formula  symmetry  method  result
RaLa2Cr2TiO9  Cmmm  r²SCAN+U  average volume of radium atoms by Bader partitioning 22.1 Å^3; average volume of lanthanum atoms by Bader partitioning 17.7 Å^3; average volume of chromium atoms by Bader partitioning 7.3 Å^3; average volume of titanium atoms by Bader partitioning 6.7 Å^3; average volume of oxygen atoms by Bader partitioning 11.6 Å^3
francium gold hydride FrAuH3  I4/mmm  DFT-r2SCAN  average volume of francium atoms by Bader partitioning 41.6 Å^3; average volume of gold atoms by Bader partitioning 30.3 Å^3; average volume of hydrogen atoms by Bader partitioning 9.2 Å^3
La3Pt5Si  Imma  DFT-r2SCAN  average volume of lanthanum atoms by Bader partitioning 19.9 Å^3; average volume of platinum atoms by Bader partitioning 23.5 Å^3; average volume of silicon atoms by Bader partitioning 10.9 Å^3
thallium bismuth zinc chloride TlBiZnCl6  P-31c  r²SCAN+rVV10  average volume of thallium atoms by Bader partitioning 32.6 Å^3; average volume of bismuth atoms by Bader partitioning 20.6 Å^3; average volume of zinc atoms by Bader partitioning 10.4 Å^3; average volume of chlorine atoms by Bader partitioning 32.4 Å^3
Cu4Au5In  P4/mmm  DFT-r2SCAN  average volume of copper atoms by Bader partitioning 10.9 Å^3; average volume of gold atoms by Bader partitioning 19.0 Å^3; average volume of indium atoms by Bader partitioning 16.6 Å^3
lanthanum rhodium telluride La7Rh2Te2  Cm  DFT-r2SCAN  average volume of lanthanum atoms by Bader partitioning 28.6 Å^3; average volume of rhodium atoms by Bader partitioning 33.0 Å^3; average volume of tellurium atoms by Bader partitioning 41.2 Å^3
Ti2V5Mo4 intermetallic  C2/m  DFT-r2SCAN  average volume of titanium atoms by Bader partitioning 10.6 Å^3; average volume of vanadium atoms by Bader partitioning 12.3 Å^3; average volume of molybdenum atoms by Bader partitioning 19.5 Å^3
copper magnesium cobalt oxide Cu3MgCo4O12  Im-3  r²SCAN+U  average volume of copper atoms by Bader partitioning 8.3 Å^3; average volume of magnesium atoms by Bader partitioning 5.3 Å^3; average volume of cobalt atoms by Bader partitioning 6.8 Å^3; average volume of oxygen atoms by Bader partitioning 9.8 Å^3
AgHgCl  Pmn21  r²SCAN+rVV10  average volume of silver atoms by Bader partitioning 18.5 Å^3; average volume of mercury atoms by Bader partitioning 26.6 Å^3; average volume of chlorine atoms by Bader partitioning 25.3 Å^3
cerium nickel boride Ce2NiB10  Pbam  DFT-r2SCAN  average volume of cerium atoms by Bader partitioning 17.7 Å^3; average volume of nickel atoms by Bader partitioning 10.9 Å^3; average volume of boron atoms by Bader partitioning 8.4 Å^3
Sc4MgSb5  Immm  r²SCAN+rVV10  average volume of scandium atoms by Bader partitioning 12.2 Å^3; average volume of magnesium atoms by Bader partitioning 6.9 Å^3; average volume of antimony atoms by Bader partitioning 39.6 Å^3
neodymium osmium oxide Nd4Os6O19  I23  DFT-r2SCAN  average volume of neodymium atoms by Bader partitioning 16.7 Å^3; average volume of osmium atoms by Bader partitioning 10.6 Å^3; average volume of oxygen atoms by Bader partitioning 12.1 Å^3
NbSb3O8  Pc  DFT-r2SCAN  average volume of niobium atoms by Bader partitioning 9.0 Å^3; average volume of antimony atoms by Bader partitioning 15.1 Å^3; average volume of oxygen atoms by Bader partitioning 13.2 Å^3
VMnCo2 intermetallic  P4/mmm  DFT-r2SCAN  average volume of vanadium atoms by Bader partitioning 10.1 Å^3; average volume of manganese atoms by Bader partitioning 11.7 Å^3; average volume of cobalt atoms by Bader partitioning 12.9 Å^3
francium silver fluoride FrAgF3  I4/mcm  DFT-r2SCAN  average volume of francium atoms by Bader partitioning 34.9 Å^3; average volume of silver atoms by Bader partitioning 15.3 Å^3; average volume of fluorine atoms by Bader partitioning 14.3 Å^3
CaRuZn  Imma  DFT-r2SCAN  average volume of calcium atoms by Bader partitioning 13.2 Å^3; average volume of ruthenium atoms by Bader partitioning 23.1 Å^3; average volume of zinc atoms by Bader partitioning 17.6 Å^3
Ba3Au4  Immm  DFT-r2SCAN  average volume of barium atoms by Bader partitioning 29.1 Å^3; average volume of gold atoms by Bader partitioning 34.0 Å^3
RbK2GdCr2O8  C2  r²SCAN+U  average volume of rubidium atoms by Bader partitioning 26.1 Å^3; average volume of potassium atoms by Bader partitioning 18.9 Å^3; average volume of gadolinium atoms by Bader partitioning 14.5 Å^3; average volume of chromium atoms by Bader partitioning 7.8 Å^3; average volume of oxygen atoms by Bader partitioning 17.2 Å^3
cesium indium plutonium bromide CsIn2PuBr6  P1  r²SCAN+U  average volume of cesium atoms by Bader partitioning 40.7 Å^3; average volume of indium atoms by Bader partitioning 34.5 Å^3; average volume of plutonium atoms by Bader partitioning 22.0 Å^3; average volume of bromine atoms by Bader partitioning 42.7 Å^3
C18H15NO6  P-1  r²SCAN+rVV10  average volume of carbon atoms by Bader partitioning 8.8 Å^3; average volume of hydrogen atoms by Bader partitioning 6.4 Å^3; average volume of oxygen atoms by Bader partitioning 16.1 Å^3; average volume of nitrogen atoms by Bader partitioning 7.0 Å^3
Sr5Al9 intermetallic  R-3m  DFT-r2SCAN  average volume of strontium atoms by Bader partitioning 20.8 Å^3; average volume of aluminum atoms by Bader partitioning 27.7 Å^3
MgSbAsO6  P-31c  DFT-r2SCAN  average volume of magnesium atoms by Bader partitioning 5.1 Å^3; average volume of antimony atoms by Bader partitioning 8.9 Å^3; average volume of arsenic atoms by Bader partitioning 5.8 Å^3; average volume of oxygen atoms by Bader partitioning 12.9 Å^3
barium iridium oxide Ba3Ir2O7  I4/mmm  DFT-r2SCAN  average volume of barium atoms by Bader partitioning 21.9 Å^3; average volume of iridium atoms by Bader partitioning 11.8 Å^3; average volume of oxygen atoms by Bader partitioning 12.0 Å^3
Sc4MgGa3  R-3m  DFT-r2SCAN  average volume of scandium atoms by Bader partitioning 13.0 Å^3; average volume of magnesium atoms by Bader partitioning 8.1 Å^3; average volume of gallium atoms by Bader partitioning 31.7 Å^3